Computed values

With DFT (PBEsol), we obtain for rhombohedral BiScO3 (bismuth scandate) (R3m, #160) an electron band mass of 0.32 m0. With DFT (PBEsol), we obtain for orthorhombic bismuth(III) selenide (Pnma, #62) (+0.75% biaxial strain in the (001) plane) an electron band mass of 0.18 m0. In the lab, unstrained Bi2Se3 (R-3m) shows an electron mass of 0.16 m_e (density-of-states, from transport, extrapolated to band edge).